amorphous phase of InGaZnO$_{4}$ (3 K/ps quench), O vacancy (charge +1; the missing O was bonded to 3 In; nearest metals In at 1.8 Å, In at 2.3 Å, In at 2.4 Å, Ga at 2.9 Å and Ga at 3.5 Å) / DFT (r2SCAN) (remark: not checked against measurements; a learned potential made the glass; it may ionize in a larger cell; this form is never the stable one in HSE06) / standard deviation σ of the entire In, Ga and H hyperfine pattern in ESR 441.5 mT / second-moment width √M$_{2}$ of the full In, Ga and H ESR hyperfine envelope omitting the nucleus with the largest share of M$_{2}$ 45.8 mT / spin-density participation ratio normalised to a cell of about 170 atoms 0.050